Computed values

With rev-vdW-DF2, we obtain for CHCHCHCHCH adsorbed on Co(0001) a minimum adsorbate–surface C–Co distance of 1.94 Å, a minimum adsorbate–surface H–Co distance of 1.78 Å, a longest intra-adsorbate C-C bond length of 1.45 Å and a length of the C–H bond in the adsorbed state of 1.15 Å.